Relaxed structures from a DFT study of SiH2Br adsorbed on Sc/Si-terminated ScSi(010) (axes c < a < b)

They can include metastable forms and reference structures, such as a clean host or a free molecule. Learned potentials proposed many of the starting structures, and made any amorphous part.

A slab (BrH2Sc32Si33), relaxed in rev-vdW-DF2 with the first 32 atoms held:
68
Lattice="10.8048 0 0 -0.896 10.7675 0 0 0 25" pbc="T T F"
Sc 0.619 0.673 6
Sc 6.022 0.673 6
Sc 3.096 3.365 6
Sc 8.499 3.365 6
Sc 0.171 6.057 6
Sc 5.574 6.057 6
Sc 2.648 8.749 6
Sc 8.051 8.749 6
Si 3.321 0.673 6.562
Si 8.723 0.673 6.562
Si 0.395 3.365 6.562
Si 5.798 3.365 6.562
Si 2.873 6.057 6.562
Si 8.275 6.057 6.562
Si -0.053 8.749 6.562
Si 5.35 8.749 6.562
Si 4.559 2.019 8.182
Si 9.961 2.019 8.182
Si 1.634 4.711 8.182
Si 7.036 4.711 8.182
Si 4.111 7.403 8.182
Si 9.514 7.403 8.182
Si 1.186 10.095 8.182
Si 6.588 10.095 8.182
Sc 1.858 2.019 8.744
Sc 7.26 2.019 8.744
Sc 4.335 4.711 8.744
Sc 9.738 4.711 8.744
Sc 1.41 7.403 8.744
Sc 6.812 7.403 8.744
Sc 3.887 10.095 8.744
Sc 9.289 10.095 8.744
Sc 4.568 2.006 10.939
Sc 9.934 2.019 10.946
Sc 1.621 4.718 10.939
Sc 7.053 4.708 10.949
Sc 4.107 7.42 10.949
Sc 9.53 7.394 10.938
Sc 1.188 10.066 10.946
Sc 6.578 10.111 10.938
Si 1.813 1.97 11.426
Si 4.378 4.757 11.441
Si 7.252 2.034 11.53
Si 9.736 4.7 11.528
Si 1.426 7.395 11.53
Si 6.817 7.408 11.478
Si 3.876 10.093 11.528
Si 9.287 10.092 11.489
Si 3.094 3.361 12.835
Si 0.602 0.654 13.137
Si 6.037 0.665 13.142
Si 0.162 6.072 13.142
Si 5.593 6.079 13.104
Si 8.48 3.369 13.218
Si 2.654 8.73 13.218
Si 8.051 8.749 13.152
Sc 8.726 0.661 13.593
Sc 8.267 6.073 13.593
Sc 5.366 8.743 13.593
Sc -0.065 8.751 13.593
Sc 3.335 0.762 13.671
Sc 5.654 3.349 13.734
Sc 0.482 3.387 13.671
Sc 2.868 5.912 13.734
H 4.288 2.084 15.007
H 1.722 4.446 15.008
Si 2.776 3.016 15.205
Br 4.342 4.714 16.12
